DFT results

r²SCAN gives Rh4SnSb3 (Pm) a total DOS at the Fermi energy calculated with SOC of 0.42 per eV per atom.
r²SCAN+U predicts that Cs2Ni3PdF12 (R-3m) has an average spin moment per Ni atom including induced moments of 2 μ_B.
r²SCAN predicts that LiEu4Ti3O12 (P-1) has a DOS at E_F of 0.69 per eV per atom.
r²SCAN predicts that FeNi2Au (I4/mmm) has a DOS at E_F of 0.51 per eV per atom.
r²SCAN+rVV10 gives ScPSe2S2 (P-1) a C44 of 6.7 GPa, a C55 of 8.3 GPa, a C66 of 21.8 GPa, a C14 of 1.9 GPa, a C15 of -3.9 GPa and a C16 of -16.6 GPa.
r²SCAN+rVV10 predicts that C20H8NiS12 (P-1) has an ε_2^inter(0.5 eV) of 6.7, an ε_2^inter(0.75 eV) of 1.1, an ε_2^inter(1 eV) of 0.82, an ε_2^inter(1.25 eV) of 0.16, an ε_2^inter(1.5 eV) of 0.37 and an ε_2^inter(2 eV) of 0.34.
r²SCAN+U predicts that Cu3Mn(SeO3)4 (P-1) has a V/N of 12 A^3/atom.
r²SCAN gives Mg3Au4Zn (P4/mmm) a nearest-neighbour Au–Zn distance of 2.75 angstrom and a nearest-neighbour Mg–Au distance of 2.82 angstrom.
r²SCAN+rVV10 gives BaAu2SiTe4 (I-42m) an ε_2^inter(0.5 eV) of 0.43, an ε_2^inter(0.75 eV) of 3.3, an ε_2^inter(1 eV) of 3.9, an ε_2^inter(1.25 eV) of 4.7, an ε_2^inter(1.5 eV) of 5.5 and an ε_2^inter(2 eV) of 13.
r²SCAN+U gives BaLaCuCoO5 (P4mm) a modulus of rigidity (G) of 61.6 GPa, an elastic modulus (E) of 159 GPa, a Poisson coefficient of 0.29, a crystallographic density D_x of 6.60 g/cm3, a bulk modulus under hydrostatic loading of 123 GPa and a Ranganathan–Ostoja-Starzewski anisotropy index of 0.71.
r²SCAN gives Sr4N2ClF (R-3m) a V/N of 21 A^3/atom.
r²SCAN gives La4YIn5 (P4/mmm) an avg. Bader vol. (La) of 26.4 Å3, an avg. Bader vol. (Y) of 18.6 Å3 and an avg. Bader vol. (In) of 35.3 Å3.